With GGA-PBE, we obtain for a sheet of AlB$_{3}$N$_{2}$P$_{2}$ (under an in-plane biaxial strain of +3%) a calculated minimum direct band gap of 2.382 eV.

Calculations on VHfS$_{4}$ (C2/m, monoclinic) with HSE yield a net magnetic moment μ of 0.2 μB per atom.

With GGA-PBE, we obtain for Lu2TaNbO8 (P2) (-2.25% uniaxial strain along [100], other dimensions held) an electron band mass of 5.08 m₀.

Calculations on ordered CuMnP$_{0.25}$As$_{0.75}$ (Amm2, orthorhombic) with AM05 (remark: not the ground state) yield a density of electronic states g(E) within roughly 0.4 eV on either side of the Fermi level of 0.679 states/eV per atom, a spin polarization near E$_{F}$ of -13.26 % and a maximum spin magnetic moment on a single atom of 2.980 μ_B.

Calculations on Mg$_{2}$AgZn (Fm-3m, cubic) (under 8 GPa pressure) with GGA-PBEsol (remark: without LO-TO splitting) yield a highest optical phonon frequency at Γ of 284 cm-1.

Calculations on rhombohedral Sb (R-3m) (at 1.5 GPa) with PBE+D3(BJ) (remark: doubtful) yield a density of electronic states g(E) within roughly 0.2 eV on either side of the Fermi level of 0.100 states/eV per atom.

With GGA-PBE, we obtain for ordered VTa$_{0.5}$Nb$_{0.5}$O$_{4}$ (Immm, orthorhombic) (uniaxially strained by -0.8% along [001]) a net magnetic moment μ of 0.3 μB per atom.

With GGA-PBEsol, we obtain for Nb$_{4}$CN$_{3}$ (Cm, monoclinic) (remark: doubtful: it includes the strain energy of another functional's geometry) a relative energy vs. Cmm2 ordering of -1.001 meV/atom.